Task: estimate the r2SCAN+rVV10 result for monoclinic SnGeOF₂ [C2/m].
Answer: distance to the convex hull 85 meV atom⁻¹, E_coh per atom 4.38 eV atom⁻¹, crystal density 4.78 g/cm3 and SOC-corrected formation energy -1.947 eV atom⁻¹